DFT results

At the HSE06 level, Sb<sub>Se</sub> (next to 2 Mo and 1 W) in a sheet of ordered W<sub>0.5</sub>Mo<sub>0.5</sub>SSe (1 in every 12 substituted) shows a theoretical widest DOS gap near the Fermi level E<sub>F</sub> of 1.879 eV and a theoretical electronic gap between occupied and empty levels of 0.000 eV.
At the r²SCAN+D3(BJ) level, ordered Ba<sub>0.5</sub>Sr<sub>0.25</sub>Ca<sub>0.25</sub>Se in No. 10 shows a theoretical widest DOS gap near the Fermi level E<sub>F</sub> of 2.349 eV and a theoretical electronic gap between occupied and empty levels of 2.349 eV.
According to PBE0, Sn<sub>Nb</sub> in CsNbCl<sub>6</sub> in No. 166 (1 in every 4 substituted) has a theoretical widest DOS gap near the Fermi level E<sub>F</sub> of 2.862 eV, a theoretical electronic gap between occupied and empty levels of 0.993 eV, a total magnetic moment per cell of 1 Bohr magnetons and a maximum site-projected spin moment of 0.115 Bohr magnetons.
According to HSE06, ordered In<sub>0.6</sub>Ga<sub>0.4</sub>Sb in No. 8 has a theoretical widest DOS gap near the Fermi level E<sub>F</sub> of 0.359 eV and a theoretical electronic gap between occupied and empty levels of 0.359 eV.